Simulation summary

Task: estimate the r2SCAN-D4//ωB97X-D3(BJ) result for gaseous GaMe(NMe2) (name: (dimethylamido)(methyl)gallium) (remark: not checked against measurements).
Answer: vertical ionization energy 7.38 eV, adiabatic ionization energy 6.20 eV, vertical electron affinity 0.71 eV, adiabatic electron affinity 1.18 eV and anion vertical detachment energy 1.48 eV

Q: What does B2GP-PLYP-D3(BJ)//ωB97X-D3(BJ) give for gaseous SnH2(NMe2) (name: (dimethylamido)dihydridotin) (remark: not checked against measurements)?
A: The vertical ionization energy is 7.43 eV, the adiabatic ionization energy is 6.55 eV, the vertical electron affinity is 1.17 eV, the adiabatic electron affinity is 1.83 eV and the anion vertical detachment energy is 2.56 eV.